{"compound": "LaNO2Ti", "space_group": "Pmma", "method": "mBJ", "calculated smallest valence-to-conduction band gap at the same k-point [eV]": 1.582}
{"compound": "Ca2Sb2SeSr2", "space_group": "I4/mmm", "method": "DFT-HSE06", "calculated smallest valence-to-conduction band gap at the same k-point [eV]": 1.586, "hole effective mass mh* harmonically averaged over directions [m₀]": 0.334}
{"compound": "Bi2ClO4Sc", "space_group": "P4/mmm", "method": "DFT-r2SCAN", "calculated smallest valence-to-conduction band gap at the same k-point [eV]": 2.233}
{"compound": "Cd4OS3", "space_group": "Pmn21", "system": "+3% uniaxial strain along [100]", "method": "TM", "calculated smallest valence-to-conduction band gap at the same k-point [eV]": 0.771}
{"compound": "Ag2AlGaSe4", "space_group": "I-4", "method": "HSE06@PBE", "calculated smallest valence-to-conduction band gap at the same k-point [eV]": 1.779}
{"compound": "Cs2H6Si", "space_group": "Fm-3m", "system": "+2% uniaxial strain along [001]", "method": "DFT-PBEsol", "calculated smallest valence-to-conduction band gap at the same k-point [eV]": 2.693}
{"compound": "rhombohedral antimony telluride", "space_group": "R-3m", "system": "+1.12% shear strain between [1-100] and [0001]", "method": "r2SCANh", "calculated smallest valence-to-conduction band gap at the same k-point [eV]": 0.496}
{"compound": "H8TiP2F6", "space_group": "P-3m1", "method": "DD-PBE0", "calculated smallest valence-to-conduction band gap at the same k-point [eV]": 9.634}